{"compound": "rutile GeO2", "space_group": "P42/mnm", "system": "Ni on Ge's site", "method": "r2SCAN", "Bader charge on Ni for defect charge state q = 0 [e]": 1.64, "Bader charge on Ni for defect charge state q = -1 [e]": 1.55, "Bader charge on Ni for defect charge state q = -2 [e]": 1.36}
{"compound": "anatase TiO2", "space_group": "I4_1/amd, tetragonal", "system": "substitutional nickel on the titanium site", "method": "r2SCAN", "Bader charge on Ni for defect charge state q = +4 [e]": 1.60}